{"formula": "SiH4(ads) on clean Ti(0001)", "case": "coverage 0.84 per nm², reacted: split into SiH (on Ti) and 3 × H (on Ti), 3 Si-H bonds opened", "xc": "rev-vdW-DF2", "remark": "the program warned about an electronic state", "shortest Si(adsorbate)-Ti(surface) bond length [Å]": 2.51}
{"formula": "CH3CHCHC(ads) on NbSi2(10-12) with Si termination", "xc": "RPBE//rev-vdW-DF2", "remark": "the same calculation in rev-vdW-DF2 missed its lab check", "formation energy relative to CH4(g) and H2(g) [eV]": 4.38}
{"formula": "alpha-GaN", "case": "substitutional Au on the Ga site, net spin 1 μB at charge -1 and 0 μB at charge -2", "xc": "HISS", "remark": "such values missed their lab check", "spectral width of the emission at T = 0 K (e⁻ capture, initial q = -1) [eV]": 0.36, "emission FWHM at 0 K for hole capture in charge state -2 [eV]": 0.37}
{"formula": "Si(100)-p(2×2) + 13.5 Cl/nm², adsorbed on the bare buckled-dimer surface", "case": "reaction 1/2 Cl2(g) → Cl(surface), 1.18 nm² cell", "xc": "RPBE//r²SCAN+rVV10", "remark": "r2SCAN+rVV10 missed its lab check on metals; a rebuilt layer, which a real surface needn't reach", "integral reaction energy at this coverage, averaged from zero coverage [eV]": -1.74, "average ΔE of reaction over the coverage range from 10.2 per nm² to the present coverage [eV]": -1.34}
{"formula": "pre-reaction complex of the gas-phase ligand exchange MoF5 + Al(CH3)2Cl → MoClF4 + Al(CH3)2F", "case": "doublet", "xc": "ωB97X-D3(BJ) (ωB97X-V for some structures)", "S − S(separated reactants) at 298 K and 1 bar [J/(mol K)]": -185.4}
{"formula": "clean (-111) facet of m-ZrO2", "case": "etch step *ZrF + HF(g) → *ZrF-F + H (on 1 O) (HF splitting its H-F bond; once the site has reacted with 1 HF), 1.33 nm² cell", "xc": "ωB97M-V//r²SCAN+rVV10", "remark": "not checked against measurements; a higher saddle may lie on the way; the saddle covers only a later part of the step; the saddle covers only part of the step", "E_a,rev [eV]": 0.06}
{"formula": "pristine Ru(0001)", "case": "(cyclopentadienyl)trimethoxohafnium adsorbed on a full inhibitor layer of acetic acid (bound by AcOH → C2H3O2* + ½ H2; 7.6 per nm²), less one molecule per cell,, 1.57 nm² cell, gas at 10 Pa", "xc": "transition-state theory on rev-vdW-DF2//r²SCAN+rVV10", "remark": "not checked against measurements; with estimated vibrations", "log10 of the equilibrium site occupancy (fraction of sites) by the intact molecule at 250 °C, neglecting reactions": -9.1}
{"formula": "amorphous TiO2 film surface with an areal OH density of 4.1/nm²", "case": "reaction O-H* + Ru(dmpd)2 → O-Ru(dmpd)* + Hdmpd (Ru(dmpd)2 = bis(2,4-dimethylpentadienyl)ruthenium), 1.46 nm² cell, gas at 10 Pa", "xc": "transition-state theory on rev-vdW-DF2//r²SCAN+rVV10", "remark": "this method missed its lab check on sticking probabilities; one patch of a glass that a learned potential made", "activation energy for reaction out of the adsorbed state from the Arrhenius equation at 250 °C [eV]": 0.66, "log10 of the first-order rate constant for reaction of the adsorbed species, in s⁻¹, at 250 °C": 5.5, "lg(k_rev/s⁻¹), T = 250 °C": 6.0, "log10 of the forward rate per site in s⁻¹ at 250 °C, ignoring the reverse reaction": 1.3}
{"formula": "gas-phase dissociative ionization e⁻ + Bi(OMe)3 → Bi(OMe)2⁺ + OCH3 + 2 e⁻", "xc": "ωB97M-V//ωB97X-D3(BJ)", "remark": "not checked against measurements", "thermodynamic threshold energy at 0 K [eV]": 9.91}
{"formula": "the gas-phase protolysis HfF4 + HCl → HfClF3 + HF", "xc": "transition-state theory with Eckart tunneling on PBE0-D3(BJ)//ωB97X-D3(BJ)", "remark": "the same calculation in ωB97M-V missed its lab check on rates", "common logarithm of the high-pressure limiting rate coefficient in cm³ molecule⁻¹ s⁻¹ at 100 °C": -13.8, "common logarithm of the high-pressure limiting rate coefficient in cm³ molecule⁻¹ s⁻¹ at 200 °C": -13.5, "common logarithm of the high-pressure limiting rate coefficient in cm³ molecule⁻¹ s⁻¹ at 300 °C": -13.3, "common logarithm of the high-pressure limiting rate coefficient in cm³ molecule⁻¹ s⁻¹ at 400 °C": -13.2}
{"formula": "electron-induced loss of a singly charged fluorine cation from gas-phase GeF(NH2)2 leaving neutral Ge(NH2)2 and 2 free electrons", "xc": "B2GP-PLYP-D3(BJ)//ωB97X-D3(BJ)", "remark": "not checked against measurements", "thermodynamic threshold energy at 0 K [eV]": 20.63}
{"formula": "SiMe4 adsorbed on TiN(111), with a full layer of O in the places of the next N", "case": "coverage 1.08 per nm², intact", "xc": "r²SCAN+rVV10", "remark": "not checked against measurements; an idealized termination", "electronic adsorption energy ΔE_ads, exothermic negative [eV]": -0.37}
{"formula": "antimony-doped Hf0.5Zr0.5O2, monoclinic P21/c polymorph, 12.5% cation-site substitution, 3.12% of O sites vacant as compensation", "case": "stress-free, one quasi-random Hf14Zr14Sb4O62 cell", "xc": "DFT-PBEsol", "remark": "not checked against measurements", "mean electronic dielectric constant": 5.40}
{"formula": "4H-SiC", "case": "substitutional Mn on the Si site, 4H polytype, charge -1, spin 2, on the quasi-cubic site of Si, about Cs symmetry, nucleus: C with 3 Si at 1.83 to 1.87 Å and 1 Mn at 2.01 Å, 2.01 Å from the atom with the most spin", "xc": "hybrid DFT (HSE06)", "carbon-13 contact hyperfine coupling [MHz]": -10.5, "dipolar ¹³C hyperfine coupling constant T (A∥ = a_iso + 2T) [MHz]": -1.49, "site spin magnetisation (Voronoi-cell integration) [electrons]": -0.042, "l = 0 projected spin population in the atom's PAW sphere [electrons]": -0.007, "site-projected net spin of p character (PAW sphere) [electrons]": -0.045}
{"formula": "β-Si3N4", "sg": "P63/m", "case": "Hf on Si's site, charge -1, spin 1/2, about Cs symmetry, nucleus: Si with 4 N at 1.67 to 1.77 Å, 2.95 Å from the atom with the most spin", "xc": "hybrid DFT (HSE06)", "remark": "the isotropic part lacks core polarization", "²⁹Si isotropic hyperfine coupling constant [MHz]": -17.4, "A_dip(²⁹Si) (A∥ = A_iso + 2A_dip) [MHz]": -0.71}
{"formula": "a-Al2O3 with F coverage of 7.2 nm⁻²", "case": "C atom (bonded to H and 2 O) of intact adsorbed HCOOH, coverage 0.90 per nm²", "xc": "r²SCAN ΔSCF on r²SCAN+rVV10 geometries", "remark": "not checked against measurements; one small patch, and a learned potential made the glass; the surface is metastable, as it has a lower form; less sure, as electrons probably drifted into a level that the hole pulls down", "C 1s binding energy shift vs. gaseous HCOOH (reference C bonded to H and 2 O) [eV]": 1.01, "final-state (screening) part of the C 1s shift (relative to C bonded to H and 2 O in gaseous HCOOH) [eV]": -1.54}
{"formula": "dissociation of adsorbed CH2CHOH into adsorbed CH2COH and H on Rh(111)", "xc": "r²SCAN+rVV10//rev-vdW-DF2", "remark": "not checked against measurements; the slab's lower magnetic state isn't used", "reaction energy with each species adsorbed separately [eV]": -0.26}
{"formula": "amorphous SiO2 film surface with an areal OH density of 4.1/nm²", "case": "reaction OH* + EtOH → OEt* + H2O (EtOH = ethanol), 1.45 nm² cell, gas at 10 Pa", "xc": "transition-state theory on optB88-vdW//r²SCAN+rVV10", "remark": "r2SCAN+rVV10 missed its lab check on sticking probabilities; a higher saddle may lie on the way; one patch of a glass that a learned potential made; the saddle covers only part of the step; the slab has a lower form", "log10 of the net rate per site in s⁻¹ at 150 °C, ignoring competing reactions": -4.2, "log10 of the net rate per site in s⁻¹ at 250 °C, ignoring competing reactions": -3.5, "log10 of the net rate per site in s⁻¹ at 350 °C, ignoring competing reactions": -3.1, "log10 of the net rate per site in s⁻¹ at 450 °C, ignoring competing reactions": -2.9}
{"formula": "CHC adsorbed on Al/Rh-terminated RhAl(110)", "case": "1.01 nm² cell", "xc": "RPBE//rev-vdW-DF2", "remark": "not checked against measurements; the surface itself rearranges; lies above a mixture of thinner and denser layers in rev-vdW-DF2", "average formation energy per adsorbate at a coverage of 9.9 nm⁻², relative to gas-phase CH4 and H2 [eV]": 4.82}
{"formula": "beryllium–copper neutral-atom pair in isolation", "case": "lowest electronic state found, relative to the separate atoms", "xc": "scalar-relativistic PBE0", "remark": "not checked against measurements", "E_int at R = 1.4 Å [eV]": 2.186, "E_int at R = 1.5 Å [eV]": 0.806, "E_int at R = 1.6 Å [eV]": -0.125, "E_int at R = 1.8 Å [eV]": -1.108}
{"formula": "hydrogen interstitial (H_i) in a-In-Ga-Zn-O with In:Ga:Zn = 1:1:4", "case": "charge -1, with H bonded to Zn at 1.67 Å, In at 1.97 Å, and 2.64 Å from the nearest O", "xc": "DFT (r2SCAN)", "remark": "a learned potential made the glass; this method's wavenumbers just missed their lab check", "largest harmonic wavenumber of the hydrogen vibrations [cm-1]": 1526, "Bader charge of H [e]": -0.44}
{"formula": "a-InGaZnO4 cooled at a rate of 3 × 10¹² K/s", "case": "H atom (neighbours Zn at 1.61 Å (which has 3 O), In at 2.02 Å (4 O); nearest O at 2.59 and 2.65 Å) at an O vacancy holding one H (charge -1; as H on metal; the missing O was bonded to 2 In, 1 Ga and 1 Zn; nearest metals In at 1.3 Å, In at 2.1 Å, Ga at 2.3 Å, Zn at 2.7 Å and Ga at 3.4 Å)", "xc": "HSE06 on r²SCAN geometries", "remark": "such values missed their lab check, which had only other elements; a learned potential made the glass; metals trap two of the electrons, and in HSE06 such forms are almost never as stable as charge +1", "C_Q (e²qQ/h) of ²H [MHz]": 0.064, "electric-field-gradient (EFG) asymmetry η": 0.25}
{"formula": "anion bond dissociation (NiF⁻ → F + Ni⁻, gas phase)", "xc": "ωB97M-V//ωB97X-D3(BJ)", "remark": "not checked against measurements; a ground state's spin is unsure; an electronic state is unsure", "energy of dissociation at 0 K [eV]": 4.86}
{"formula": "the reaction chain-C6* → 2 CCC* on Co/Si-terminated CoSi(100)", "case": "chain-C6: a chain of bare carbon atoms", "xc": "rev-vdW-DF2", "remark": "the barrier may be far too high, as the path may not begin at the reactant's lowest pose", "TS bond distance of the cleaving C–C bond [Å]": 2.12, "TS imaginary mode frequency with a frozen slab (absolute value) [cm-1]": 459, "net charge on the adsorbate at the saddle point (Bader partitioning) [e]": -2.96, "E_ZPE(TS) − E_ZPE(IS) [eV]": -0.08}